DFT results

interstitial H atom in the vicinity of the a-HfO2/a-SiO2 interface, on the a-SiO2 side, 0.7 Å from interface 2, bonds: 1 O at charge +1, 1 Hf at charge -1
functional: HISS
remark: one site in one model; shallow levels aren't counted; its depth differs with its charge
stable charge state q at E_F = E_V (amorphous HfO2): 1 e
stable defect charge for the Fermi level at the bottom of the conduction band of amorphous HfO2: -1 e